Calculated properties

compound, case, method, remark, change in adsorption energy relative to the clean surface (positive = weaker binding) [eV]
NH2 adsorbed on the Ru(0001) surface with 1.3 preadsorbed Cp ligands per nm², periodic surface cell of 1.59 square nanometres, RPBE//rev-vdW-DF2, the same calculation in rev-vdW-DF2 missed its lab check on clean surfaces; the clean surface's cell may differ in width, 0.08
H2 adsorbed on Mo(110) in the presence of 1.1 preadsorbed ethylbenzene molecules per nm², "1.75 nm² cell, PhEt: ethylbenzene", r²SCAN+rVV10//rev-vdW-DF2, the same calculation in rev-vdW-DF2 missed its lab check on clean surfaces; it may split as it lands; the clean surface's cell may differ in width, 0.02
CHOH adsorbed on Rh(211) precovered with 1.7 hfac per nm², "1.78 nm² cell, hfac: hexafluoroacetylacetonate", r²SCAN+rVV10//rev-vdW-DF2, the same calculation in rev-vdW-DF2 missed its lab check on clean surfaces; an adsorbed state may be short-lived; the search may have missed a lower arrangement of the layer; the slab's lower magnetic state isn't used; the clean surface's cell may differ in width, 0.09
atomic O on acac-precovered Ir(111) (3.1 acac/nm²), "1.61 nm² cell, acac: acetylacetonate", rev-vdW-DF2, this method missed its lab check on clean surfaces; the layer rearranges into a lower form than its reference; the search may have missed a lower arrangement of the layer; the clean surface's cell may differ in width, 0.14
AlH3(N(CH3)3) adsorbed on Al/Ni-terminated NiAl(110) precovered with 3.7 (Cp) per nm², periodic surface cell of 1.64 square nanometres, optB88-vdW//rev-vdW-DF2, the same calculation in rev-vdW-DF2 missed its lab check on clean surfaces; the clean surface's cell may differ in width, 0.84
Si2H6 coadsorbed with a pre-existing acetylacetonate adlayer (1.9 acac per nm²) on a Ni/Si-terminated NiSi(111) slab, "1.54 nm² cell, acac: acetylacetonate", r²SCAN+rVV10//rev-vdW-DF2, the same calculation in rev-vdW-DF2 missed its lab check on clean surfaces; an adsorbed state may be short-lived; the clean surface's cell may differ in width; it binds differently on the clean surface, 0.15
Cu(hfac)2 adsorbed on Al-terminated θ-CuAl2(001) precovered with 2.7 C2H5 per nm², "1.83 nm² cell, hfac: hexafluoroacetylacetonate", RPBE//rev-vdW-DF2, the same calculation in rev-vdW-DF2 missed its lab check on clean surfaces; the surface itself rearranges; it may split as it lands; it binds differently on the clean surface, 1.70